First-principles data

formula; space group; method; formation energy from the elements [eV/atom]
CaBa3S4; Cmmm, no. 65; SevenNet-l3i5 (machine-learned potential); -2.06
Ta3WCo2; Fmm2; MS0; -0.19